Computed values

formula; symmetry; case; method; remark; top zone-centre optical mode [cm⁻¹]
Au₂MgSr; P4/mmm, #123; -; AM05; without LO-TO splitting; 216
Zn2VO4; C2/m; -; PBEsol; without LO-TO splitting; 713
Au₂Pt; P3̄m1, #164; -; PBEsol+SOC; without LO-TO splitting; 151
Hg₅Mg₂STe₆; R3m, #160; -; PET-OMat-S (machine-learned potential); without LO-TO splitting; 339
GaIn₃Ca₂Te₈; Pm, #6; (010)-plane biaxial strain: +3.6%; PET-OMat-S (machine-learned potential); without LO-TO splitting; 195
Ru₄Ca₂Sr₂SiGe₃; I4mm, #107; (001)-plane biaxial strain: +0.8%; MACE-MPA-0 (machine-learned potential); without LO-TO splitting; 328
Cu₄Ca₄SbAs₃; I4mm, #107; external pressure of 10 GPa; r2SCAN; without LO-TO splitting; 274
Ni₂Nb; Immm, #71; -; vdW-DF-cx; "doubtful: the differences between the cells may be largely numerical noise or rounding; without LO-TO splitting"; 259
alpha-Co; P6₃/mmc, #194; [11̄00]–[0001] shear strain: +1.5%; LDA; without LO-TO splitting; 278
ordered Mg₀.₇₅Hg₀.₂₅S; Cmmm, #65; -; PET-OMat-S (machine-learned potential); without LO-TO splitting; 302
ordered Mg₀.₅Zn₁.₅Ni; P6/mmm, #191; -; r2SCAN; without LO-TO splitting; 323
YAuSe2; C2/m; -; PBEsol; without LO-TO splitting; 259
Al₂InYN₄; I4̄, #82; (001)-plane biaxial strain: +4.5%; PET-OMAD-S+D3(BJ) (machine-learned potential); without LO-TO splitting; 680
GaZr₂; I4/mcm, #140; -; r2SCAN; without LO-TO splitting; 229
CuPtMoTi; Pmmm, #47; -; PBEsol; without LO-TO splitting; 282
Cu₃Ni₄; R3, #146; -; r2SCAN; without LO-TO splitting; 272